Task: estimate the r²SCAN result for BaPt6B3 in P1.
Answer: volume-normalized absorption cross section of a small nanosphere in water (400–700 nm) 16 μm²/μm³ and volume-normalized absorption cross section of a small nanosphere in water (700–1350 nm) 5.2 μm²/μm³

Task: estimate the r²SCAN result for recoil-free γ-ray resonance absorption by tin-119 in Sn4Cu2NbZr in No. 99.
Answer: ⟨δ⟩ relative to CaSnO3 or SnO2 1.78 mm/s

Task: estimate the r²SCAN result for NiIr2Te4 in Fd-3m.
Answer: unscreened Drude ħω_p 1.73 eV, lowest plasmon energy 19.24 eV, solar absorptance of an opaque sample 51 %, visible transmittance T_vis at a film thickness of 10 nm 26 % and mean imaginary dielectric constant ε₂ due to interband transitions at wavelengths of 800 to 2500 nm 34

Task: estimate the r²SCAN result for Fe19Th5P12 in No. 12.
Answer: cell volume per atom 14.4 Å^3/atom

Q: What does r2SCAN+rVV10 give for C18H4CuF10N2O4 in No. 2?
A: The elastic shear modulus is 5.9 GPa, the tensile modulus is 15.7 GPa, the Poisson's coefficient ν is 0.33, the density is 2.14 g cm⁻³, the bulk modulus −V(∂P/∂V) is 11.8 GPa and the universal anisotropy factor AU is 8.3.

Q: What does r²SCAN give for Pd6GeSb2 in No. 189?
A: The Sb 5s electron count per atom (filled states) is 1.6, the band center ε_5s − EF of occupied Sb states is -10.35 eV, the Sb 5p electron count per atom (filled states) is 3.3 and the band center ε_5p − EF of occupied Sb states is -4.59 eV.

Q: What does r²SCAN give for In3Ta4Zr2C3 in No. 15?
A: The E_f is -0.62 eV per atom.

Task: estimate the r²SCAN result for Sn2Sc6Ge in No. 189.
Answer: local magnetic moment on Sn -0.06 μB and local magnetic moment on Ge -0.08 μB

Q: What does r²SCAN give for Zr3HfMg3 in No. 176?
A: The E_f is 0.03 eV per atom.

Task: estimate the r2SCAN+SOC result for BaSrCa2Cl8 in P2/m.
Answer: SOC-induced valence-band spin splitting 0.00 meV, k-linear spin-splitting coefficient of the valence band 0.00 eV Å, magnitude of the conduction-band spin splitting 0.00 meV and conduction-band spin-splitting constant α 0.00 eV Å

Task: estimate the r²SCAN result for Dy3Rh3Ga8 in Immm.
Answer: bulk modulus B 107 GPa

Q: What does r²SCAN give for AlIrHf in No. 62?
A: The volume-normalized absorption cross section of a small nanosphere in water (400–700 nm) is 13 μm²/μm³ and the volume-normalized absorption cross section of a small nanosphere in water (700–1350 nm) is 5.1 μm²/μm³.